Simulation summary

| Compound | Case | Functional | Remark | Result |
|---|---|---|---|---|
| clean ruthenium (0001) surface | reaction MoO2Cl2 → MoOCl2* + O* at a full inhibitor layer of butanal (bound by butanal → C4H7O* + ½ H2; 3.8 per nm²), 1.57 nm² periodic slab model | rev-vdW-DF2//r2SCAN+rVV10 | not checked against measurements; a higher saddle may lie on the way; an unconfirmed saddle; the inhibitors move aside, over an unknown barrier | apparent activation energy relative to the separated reactants -0.89 eV; activation barrier relative to the adsorbed state 0.32 eV; ETS(inhibited) − ETS(uninhibited), each at its best site 1.63 eV |
| a-SiO2 with a surface OH coverage of 4.1 per nm² | reaction O-H* + TiBr4 → O-TiBr3* + HBr at a full inhibitor layer of (dimethylamino)trimethylsilane (bound by SiMe3(NMe2) + H* → SiC3H9* + C2H7N; 2.8 per nm²), 1.45 nm² periodic slab model | HSE06-D3(BJ)//r2SCAN+rVV10 | not checked against measurements; one patch of a glass that a learned potential made; the slab has a lower form | apparent activation energy relative to the separated reactants 1.53 eV; activation barrier relative to the adsorbed state 2.21 eV; ETS(inhibited) − ETS(uninhibited), each at its best site 1.87 eV; reaction energy with the products still adsorbed, referenced to the separated reactants 0.47 eV; overall reaction energy, separated reactants to separated products 0.79 eV |
| a-HfO2 with a surface OH coverage of 6.7 per nm² | reaction O-H* + HfCl4 → O-HfCl3* + HCl at a full inhibitor layer of 1,2,4-triazole (bound by triazole + OH* → C2H2N3* + H2O; 4.2 per nm²), less one molecule per cell,, 1.19 nm² periodic slab model | optB88-vdW//r2SCAN+rVV10 | not checked against measurements; an unconfirmed saddle; one patch of a glass that a learned potential made | apparent activation energy relative to the separated reactants -0.27 eV; activation barrier relative to the adsorbed state 1.15 eV; ETS(inhibited) − ETS(uninhibited), each at its best site 1.22 eV |
| clean copper (100) surface | reaction HfCl4 → HfCl3* + Cl* at a full inhibitor layer of butanethiol (bound by BuSH → C4H9S* + ½ H2; 5.9 per nm²), 1.01 nm² periodic slab model | rev-vdW-DF2//r2SCAN+rVV10 | not checked against measurements; an inhibitor lifts off the surface, over an unknown barrier; includes a rearrangement of the surface; the inhibitors move aside, over an unknown barrier | apparent activation energy relative to the separated reactants 1.61 eV; activation barrier relative to the adsorbed state 1.89 eV; ETS(inhibited) − ETS(uninhibited), each at its best site 2.41 eV |
| TiN(100) (clean surface) | reaction [CH3O3S]* + MoO2Cl2 → Cl* + [CH3O3S]MoO2Cl* at a full inhibitor layer of methanesulfonic acid (bound by MeSO3H → CH3SO3* + ½ H2; 5.6 per nm²), 1.78 nm² periodic slab model | optB88-vdW//r2SCAN+rVV10 | not checked against measurements; from a constrained structure, not a true saddle | apparent activation energy relative to the separated reactants 4.11 eV |
| bare W(110) | reaction MoOF4 → MoF4* + O* at a full inhibitor layer of aniline (bound by aniline → C6H6N* + ½ H2; 2.7 per nm²), less one molecule per cell,, 1.48 nm² cell | r2SCAN+rVV10 | not checked against measurements; from a constrained structure, not a true saddle | apparent activation energy relative to the separated reactants -4.62 eV; ETS(inhibited) − ETS(uninhibited), each at its best site -0.35 eV |